Calculated properties

Q: What does r²SCAN give for the 54 Zn atoms in amorphous In-Zn-O with In:Zn = 1:3 (sample 5, generated by quenching, no defect introduced) (remark: not checked against measurements; a learned potential made the glass)?
A: The mean initial-state Zn 1s binding-energy shift (of the 49 bonded to 4 O, relative to the mean of all) is 0.02 eV and the mean initial-state Zn 1s binding-energy shift (of the 4 bonded to 5 O, relative to the mean of all) is -0.15 eV.